Simulation summary

Within DFT-PBE, lithium copper hafnium selenide (LiCu3HfSe4) (space group P-43m) is found to have a density ρ of 5.75 g cm⁻³, a decomposition energy (negative if stable) of -2 meV atom⁻¹ and a cohesive energy (E_coh) of 3.95 eV per atom.

Within DFT-PBE, yttrium boride (YB4) (space group P4/mbm) is found to have a shear modulus of 139.9 GPa and a Young's modulus (Y) of 333 GPa. Experiment gives it a Young's modulus of 350 GPa.

Within DFT (r2SCAN), neodymium zirconium manganese silicide (NdZr2Mn6Si6) (space group I4/mmm) (remark: 4f moments left out; the magnetic order is undecided) is found to have a net magnetic moment μ of 0.29 Bohr magnetons per atom.

AlSbI6 (space group C2/m) was studied in r2SCAN+D4, where its density ρ equals 4.32 g cm⁻³ and its decomposition energy (negative if stable) equals 2 meV atom⁻¹. Experimentally, AlSbI6 (monoclinic) has a density of 4.39 g/cm³ (calculated from X-ray cell).

intermetallic GdPd4In3 (space group Im-3m) was studied in DFT (r2SCAN), where its heat of formation equals -0.63 eV per atom.

Within DFT (r2SCAN), Li2CuVO4 (space group Pmn21) is found to have a density ρ of 3.70 g cm⁻³, a decomposition energy (negative if stable) of 14 meV atom⁻¹ and a cohesive energy (E_coh) of 5.04 eV per atom.

half-Heusler RhScTe was studied in DFT (r2SCAN), where its energy required to release solid Te equals 1.44 eV per atom.

silver gold fluoride (AgAuF4) (space group P4/mbm) was studied in hybrid DFT (HSE06), where its computed VBM–CBM gap equals 2.63 eV.